formula & system & functional & peak total electron-impact ionisation cross-section [Å²] \\
\hline
gaseous H2S2 & name: disulfane & binary-encounter-Bethe (BEB) theory on Hartree-Fock orbitals with an ωB97M-V threshold & 8.12 \\